HISS+SOC gives CsH2N (Cm) an atomic volume of 19.1 Å³/atom.